DFT results

[r2SCAN+rVV10] ordered Cs1.5Na0.5ThS3 (space group C2/m, No. 12): electron band mass = 0.76 m0